First-principles data

the gas-phase dissociation TaF5(NMe3)⁺ (in loosely held pieces) → TaF5 + NMe3⁺ was studied in ωB97M-V//ωB97X-D3(BJ) (remark: not checked against measurements), where its dissociation energy at 0 K equals 0.30 eV.
the aqueous conversion of [FeF2(H2O)4]⁺ (octahedral, sextet) to [FeF2(H2O)5]⁺ (pentagonal bipyramidal, sextet) (balanced by liquid water) was studied in PBE0-D3(BJ)/SMD//B3LYP-D4 with no outer waters (remark: not checked against measurements), where its standard Gibbs energy change at 25 °C equals 50.5 kJ/mol.
Within ωB97X-D3(BJ), the product complex of the gas-phase protolysis MoOF4 + HI → MoOF3I + HF (singlet) is found to have an entropy at 298 K and 1 bar relative to the separated reactants of -117.7 J/(mol K) and a total Hirshfeld charge on the first reactant's atoms of -0.07 e.
Within DFT-r2SCAN, a Zn atom (bonded to 5 O at 1.99 to 2.18 Å) in amorphous In-Ga-Zn oxide (In:Ga:Zn = 2:1:2) (defect-free, quenched sample 1) (remark: such values missed their lab check; a learned potential made the glass) is found to have a quadrupole coupling C_Q of ⁶⁷Zn of -10.1 MHz and a field-gradient asymmetry η of 0.74.
An O atom (bonded to 1 In and 3 Zn; 3.99 Å from the defect) at an O vacancy holding two H (charge +2; as one H on metal and a hydroxyl; the missing O was bonded to 1 In and 2 Zn; nearest metals Zn at 1.9 Å, In at 2.2 Å, Zn at 2.4 Å, In at 3.1 Å and Zn at 3.6 Å) in amorphous In-Ga-Zn oxide (In:Ga:Zn = 2:1:3) was studied in LAK on r²SCAN geometries (remark: such values missed their lab check; a learned potential made the glass; the sign means little, as η is near 1), where its quadrupole coupling C_Q of ¹⁷O equals -1.54 MHz.
Within HSE06-D3//r²SCAN+rVV10, TaCl$_5$ adsorbed on α-cristobalite SiO$_2$(101) with 4.9 Si-CH$_3$ per nm² (coverage 0.61 per nm², intact) (remark: not checked against measurements) is found to have an adsorption energy (negative if bound) of -0.49 eV.
the gas-phase dimer dissociation [GaI$_3$]2 → 2 GaI$_3$ was studied in r²SCAN-D4//ωB97X-D3(BJ) (remark: not checked against measurements), where its bond dissociation energy at 0 K equals 0.73 eV.
a free-standing (100) film of 2 cation layers cut from polar orthorhombic (Pca21) ZrO2 (polar axis c, bare) was studied in PBEsol on r²SCAN+rVV10 geometries (remark: not checked against measurements; the film left that phase as it relaxed, and what it became depends on the search), where its excess energy per surface area (mean of both faces, relative to the crystal) equals 1.279 J/m², its energy relative to the bulk monoclinic (P21/c) phase equals 1079.8 meV per cation and its magnitude of the difference between its faces' vacuum levels equals 0.00 eV.